Computed values

We ran DFT (LDA) on the (100) surface of Cd4HgO5 (C2/m) (4.8 Å film) (remark: doubtful: it includes the strain energy of another functional's geometry) and found that its surface energy is 1.45 J/m2.
When Ga3N2P (0 1 0) (Cmc21) (slab thickness = 8.8 Å) is calculated with hybrid DFT (HSE06), the surface energy is 1.16 J/m2.
We ran DFT (LDA) on the (110) surface of NpSe (Fm-3m) (10.1 Å film) (remark: doubtful: it includes the strain energy of another functional's geometry) and found that its surface energy is 1.47 J/m2.
When RuYSi (1 0 0) (P4/nmm) (slab thickness = 6.2 Å) is calculated with r2SCAN+SOC (remark: doubtful: it includes the strain energy of another functional's geometry), the surface energy is 1.78 J/m2.
When La2LiO3H (0 1 0) (Immm) (slab thickness = 7.5 Å) is calculated with MACE-MPA-0 (machine-learned potential), the surface energy is 0.81 J/m2.
When the (110) surface of Zr2CoGe (P21/m) (9.0 Å film) is calculated with DFT (r2SCAN), the surface energy is 2.13 J/m2.
We ran AM05 on Hf6N5 (1 1 0) (C2/m) (slab thickness = 13.7 Å) (remark: doubtful: it includes the strain energy of another functional's geometry) and found that its surface energy is 2.63 J/m2.
When Rh2FeTi3 (1 0 1) (P4/mmm) (slab thickness = 11.2 Å) is calculated with hybrid DFT (HSE06) (remark: doubtful: it includes the strain energy of another functional's geometry), the surface energy is 2.59 J/m2.
When the (10-10) surface of La2CrAl3 (P63/mmc) (9.9 Å film) is calculated with MACE-MPA-0 (machine-learned potential), the surface energy is 0.84 J/m2.
We ran HSEsol on Ru2Cr (1 0 0) (C2/m) (slab thickness = 13.9 Å) (remark: doubtful: it includes the strain energy of another functional's geometry) and found that its surface energy is 3.20 J/m2.
When the (11-20) surface of Sr2CoCuP2 (P-6m2) (3.9 Å film) is calculated with HSE12s (remark: doubtful: it includes the strain energy of another functional's geometry), the surface energy is 0.62 J/m2.
When the (111) surface of Ti2Rh6B (Fm-3m) (4.5 Å film) is calculated with HISS (remark: doubtful: it includes the strain energy of another functional's geometry), the surface energy is 2.47 J/m2.
When GaIn2Mg6 (10-10) (P-62m) (slab thickness = 20.8 Å) is calculated with HSEsol+SOC (remark: doubtful: it includes the strain energy of another functional's geometry), the surface energy is 0.76 J/m2.
We ran HSEsol on CoRuTi2Si2 (1 0 0) (Pmn21) (slab thickness = 3.8 Å) (remark: doubtful: it includes the strain energy of another functional's geometry) and found that its surface energy is 2.62 J/m2.
When LuYO3 (11-20) (R3c) (slab thickness = 11.4 Å) is calculated with hybrid DFT (HSE06), the surface energy is 1.39 J/m2.
We ran PET-MAD-S 1.6 (machine-learned potential) on Ga2Os (0 0 1) (Fddd) (slab thickness = 8.7 Å) and found that its surface energy is 1.99 J/m2.
We ran DFT (r2SCAN) on the (11-20) surface of SrMg2As2 (P-3m1) (17.6 Å film) and found that its surface energy is 0.87 J/m2.
When the (100) surface of TiIr2Ga (I4/mmm) (4.1 Å film) is calculated with r2SCAN+SOC, the surface energy is 2.44 J/m2.
We ran GAM on the (101) surface of Zr4TiZn (P4/mmm) (6.0 Å film) (remark: doubtful: it includes the strain energy of another functional's geometry) and found that its surface energy is 2.13 J/m2.
When ZnHgBeTe3 (0 1 0) (Imm2) (slab thickness = 6.4 Å) is calculated with hybrid DFT (HSE06), the surface energy is 0.26 J/m2.
We ran EAM (force field) on Al5WTi6 (0 1 0) (Cmmm) (slab thickness = 12.3 Å) and found that its surface energy is 1.01 J/m2.
When Rb2HOCl (0 1 0) (P21/m) (slab thickness = 8.8 Å) is calculated with DFT (r2SCAN), the surface energy is 0.25 J/m2.
When the (110) surface of Hf3TaNi2 (Fmm2) (6.6 Å film) is calculated with DFT-PBEsol, the surface energy is 2.37 J/m2.
We ran SevenNet-l3i5+D3(BJ) (machine-learned potential) on ZrGeO4 (1 1 0) (I41/amd) (slab thickness = 7.1 Å) and found that its surface energy is 1.36 J/m2.